Computed values

1. rutile-type TiO2, (001) film coherently strained to WO2, space group I-4: HSE06 on r2SCAN+rVV10 geometries (remark: not checked against measurements) theoretical band-gap energy 3.96 eV
2. bare InP(110) following chlorine adsorption, 2.7 × 10¹⁴ cm⁻² Cl added, reaction Cl(g) → Cl(surface), 1.47 nm² supercell: RPBE//r2SCAN+rVV10 (remark: r2SCAN+rVV10 missed its lab check on metals; a rebuilt layer, which a real surface needn't reach) mean ΔE_rxn from zero up to this coverage -2.74 eV
3. ordered Hf0.5Zr0.5O2 (Pc, no. 7), H_i–V_Hf complex, ordered phase of the alloy, minimum-energy defect configuration at each q: r2SCAN meta-GGA (remark: not checked against measurements) relaxation volume at charge -3, Fermi level at the top of the valence band 6.8 Å³, charge-state -3 relaxation volume, Fermi level pinned to the conduction band edge 0.5 Å³, slope of defect formation energy vs. (001) biaxial tensile strain, charge state -3, Fermi level at VBM -58 meV/%, formation energy strain slope, uniaxial tension ∥ [100], q = -3, EF − E_VBM = 0 27 meV/%
4. α-cristobalite SiO2(101) slab with a surface concentration of 4.9 F atoms per nm², etch step (*O)3SiF + CF3(g) → (*O)2SiF• + *OCF3 (CF3• breaking the Si-O back bond, from the O side), 1.63 nm² supercell: r2SCAN+rVV10 (remark: other bonds change too) difference in zero-point vibrational energy between the product and the separated reactants 0.04 eV
5. reaction Sc(acac)2* → Sc(acac)* + acac* on Sc/Si-terminated ScSi(010) (axes c < a < b), acac: acetylacetonate: rev-vdW-DF2 (remark: this method missed its lab check; the program warned about an electronic state; only an estimate, as no saddle converged) reaction barrier measured from the adsorbed reactant 2.00 eV
6. hydroxylated β-Ga2O3(010), with 5.8 terminal OH and 5.8 bridging OH per nm², C atom (in C2H5S; bonded to 3 H and C) of the adsorbed product of the step OH* + EtSH → SEt* + H2O, coverage 0.73 per nm²: HSE06 ΔSCF on r2SCAN+rVV10 geometries (remark: not checked against measurements; the product may have lower forms) C 1s BE shift referenced to C with 3 H and one C as bonded neighbours in ethanethiol vapour -1.04 eV
7. an isolated pair of neutral O and W atoms, lowest electronic state found, head-on collision, by centre-of-mass energy: scalar-relativistic Hartree-Fock (remark: not checked against measurements; lacks spin-orbit coupling, which matters here) r_min at 1 eV 1.403 Å, r_min at 3 eV 1.349 Å, r_min at 10 eV 1.236 Å, r_min at 30 eV 1.079 Å, r_min at 100 eV 0.870 Å
8. [HfCl(OH)3(H2O)2] in water, distorted coordination octahedron, total spin 0: ωB97M-V/SMD//B3LYP-D4 with no outer waters Hf charge in Knizia's intrinsic atomic orbital scheme 1.61 e, partial charge of the coordinated chlorine atom in the intrinsic atomic orbital basis -0.58 e, average OH ligand charge (IAO) -0.46 e, mean IAO charge of the aqua ligands 0.18 e, partial charge on the most positive H atom from intrinsic atomic orbital analysis 0.440 e
9. a shorted capacitor of polar (Pca21) Hf0.5Zr0.5O2 (001) between RhAl(110) electrodes, 8 cation planes thick, ordered alloy, CsCl-type RhAl strained to fit the film, abrupt single-domain model, polarization counted from cubic fluorite, polarized from bottom to top, with one O vacancy in the outermost layer at the bottom interface, one per 79 Å², neutral cell: LDA on r2SCAN+rVV10 geometries (remark: not checked against measurements) ΔE_vac (ref. O2, 0 K, uncorrected) 3.62 eV
10. W, Sn_W center: RPBE (remark: the same calculation in PBEsol missed its lab check) trace of the relaxation volume tensor 4.0 Å³, dE_f/dε for biaxial strain in the (110) plane, tension positive -86 meV/%, slope of defect formation energy vs. axial tensile strain, uniaxial stress in the [100] direction -33 meV/%
11. (0001) surface of β-Si3N4 covered by 6.0 NH2 and 6.0 NH per nm², reaction N-H* + SiH2Cl2 → N-SiH2Cl* + HCl (first ligand exchange), 1.50 nm² supercell: r2SCAN+rVV10 (remark: not checked against measurements) adsorption energy prior to reaction, negative for binding -0.55 eV, overall reaction energy, from separated reactants to separated products 0.06 eV, reaction energy for the lowest-energy site found, between separated reactants and separated products -0.03 eV, E_rxn with the gaseous product still adsorbed, relative to the separated reactants -0.66 eV, energy required to desorb the gaseous product 0.72 eV
12. isolated slab with 8 metal-atom layers built from bulk P42/nmc HfO2 in the (100) orientation, Miller indices referred to a 3.6 × 3.6 × 5.2 Å cell, under -1.5% biaxial strain, clean surfaces: PBEsol on r2SCAN+rVV10 geometries (remark: not checked against measurements; the film left that phase as it relaxed, and what it became depends on the search) slab excess energy over the equally strained bulk, divided by the combined area of both faces 1.231 J m-2, total energy minus that of the strain-free bulk P21/c structure 491.3 meV per cation, absolute difference in E_vac between the top and bottom surfaces 0.00 eV